crystal; functional; nearest-neighbor Ga distance at the saddle point of the minimum-barrier hop [angstrom]; z_TS − z_top(clean) for the lowest-barrier hop [angstrom]; Bader charge in the transition state (TS) of the easiest hop [e]; absolute Hirshfeld spin moment of the adatom at the saddle point of the easiest hop [μB]
C monomer on bare GaAs(110); r2SCAN+rVV10; 1.85; -0.50; -0.88; 0.04